Computed values

Task: estimate the PBE result for rhombohedral antimony [No. 166] (+2.4% uniaxial strain along [0001]) (remark: doubtful).
Answer: unit-cell parameter c 11.73 Å
In experiments on unstrained Sb (rhombohedral, R-3m), a = 4.31, c = 11.25 Å.

Q: What does PBE give for K4ZnBiAs [R3m] (+0.5% biaxial strain in the (10-10) plane)?
A: The unit-cell parameter c is 28.55 Å, the D_calc is 2.848 g/cm^3, the mean nearest-neighbour (NN) spacing is 3.052 Å, the shortest As–X distance (X in the first shell) is 2.318 Å, the longest As–neighbour distance in the first coordination sphere is 2.318 Å and the ε⊥ (normal to the (10-10) plane) is -0.276 %.

Q: What does r2SCAN give for HgZn2SeTe2 [P3m1] (+4.5% biaxial strain in the (10-10) plane)?
A: The unit-cell parameter c is 11.07 Å, the D_calc is 6.076 g/cm^3, the mean nearest-neighbour (NN) spacing is 2.616 Å, the shortest Hg–X distance (X in the first shell) is 2.715 Å, the longest Hg–neighbour distance in the first coordination sphere is 2.896 Å and the ε⊥ (normal to the (10-10) plane) is -3.597 %.

Task: estimate the PBE result for tetragonal Sr2CdGaBi4 [No. 119] (remark: doubtful).
Answer: unit-cell parameter c 21.36 Å

Q: What does PBE give for tetragonal Pb2GaSbO6 [No. 123] (+2% biaxial strain in the (100) plane)?
A: The unit-cell parameter c is 8.300 Å, the D_calc is 8.708 g/cm^3, the mean nearest-neighbour (NN) spacing is 2.138 Å, the shortest Ga–X distance (X in the first shell) is 1.975 Å, the longest Ga–neighbour distance in the first coordination sphere is 2.144 Å and the ε⊥ (normal to the (100) plane) is -1.275 %.

Q: What does PBEsol give for Al2NP [P3m1] (-2.4% biaxial strain in the (0001) plane) (remark: doubtful: the k-mesh, or the interpolation on it, may be too coarse)?
A: The unit-cell parameter c is 5.854 Å and the shortest N–X distance (X in the first shell) is 1.898 Å.

Task: estimate the PBE result for tetragonal CaPbHfTiO6 [No. 82] (+2% biaxial strain in the (110) plane).
Answer: unit-cell parameter c 8.307 Å, D_calc 7.171 g/cm^3, mean nearest-neighbour (NN) spacing 2.080 Å, shortest O–X distance (X in the first shell) 1.928 Å, longest O–neighbour distance in the first coordination sphere 2.215 Å and ε⊥ (normal to the (110) plane) -1.370 %

Task: estimate the PBEsol result for tetragonal Pb3Hf2SnO9 [No. 99] (remark: doubtful).
Answer: unit-cell parameter c 12.43 Å

Q: What does PBEsol give for HfSi2N4 [R3m] (-1% biaxial strain in the (11-20) plane)?
A: The unit-cell parameter c is 14.63 Å, the D_calc is 6.930 g/cm^3, the mean nearest-neighbour (NN) spacing is 1.860 Å, the shortest Hf–X distance (X in the first shell) is 1.973 Å, the longest Hf–neighbour distance in the first coordination sphere is 2.119 Å and the ε⊥ (normal to the (11-20) plane) is 0.898 %.

Task: estimate the PBEsol result for tetragonal Sr3HfTiO7 [No. 107] (+1.2% uniaxial strain along [100]).
Answer: unit-cell parameter c 20.38 Å, D_calc 6.041 g/cm^3, mean nearest-neighbour (NN) spacing 2.123 Å, shortest Ti–X distance (X in the first shell) 1.911 Å, longest Ti–neighbour distance in the first coordination sphere 2.028 Å and strain averaged over the two transverse directions -0.235 %

Q: What does PBEsol give for β-Ge3N4 [P63/m] (-2.25% uniaxial strain along [1-100])?
A: The unit-cell parameter c is 3.091 Å, the D_calc is 5.307 g/cm^3, the mean nearest-neighbour (NN) spacing is 1.830 Å, the shortest N–X distance (X in the first shell) is 1.823 Å, the longest N–neighbour distance in the first coordination sphere is 1.846 Å and the strain averaged over the two transverse directions is 0.684 %.
When unstrained Ge3N4 (phase not stated) is measured, the density is 5.25 g/cm³ (300 K). When unstrained Ge3N4 (β, P63/m) is measured, a = 8.028, c = 3.077 Å.

Q: What does rev-vdW-DF2 give for BN [P-6m2] (-1.6% biaxial strain in the (0001) plane) (remark: doubtful)?
A: The unit-cell parameter c is 6.471 Å.
Experiment gives unstrained BN (α, hexagonal, P-6m2) a = 2.504, c = 6.661 Å.

Q: What does PBEsol give for rhombohedral CoNiSi4 [No. 166] (+1% uniaxial strain along [11-20])?
A: The unit-cell parameter c is 37.00 Å, the D_calc is 5.005 g/cm^3, the mean nearest-neighbour (NN) spacing is 2.280 Å, the shortest Si–X distance (X in the first shell) is 2.246 Å, the longest Si–neighbour distance in the first coordination sphere is 2.684 Å and the strain averaged over the two transverse directions is -0.282 %.

Q: What does PBEsol give for tetragonal InAlO3 [No. 140] (remark: doubtful)?
A: The unit-cell parameter c is 7.192 Å and the avg. NN distance at the In site (4 neighbors) is 2.216 Å.

Q: What does rev-vdW-DF2 give for hexagonal Ga2NP [No. 187] (remark: doubtful)?
A: The unit-cell parameter c is 7.039 Å.

Task: estimate the PBE result for rhombohedral InCrO3 [No. 161] (-2% biaxial strain in the (10-10) plane).
Answer: unit-cell parameter c 13.58 Å, D_calc 6.485 g/cm^3, mean nearest-neighbour (NN) spacing 2.001 Å, shortest O–X distance (X in the first shell) 1.963 Å, longest O–neighbour distance in the first coordination sphere 2.309 Å and ε⊥ (normal to the (10-10) plane) 1.741 %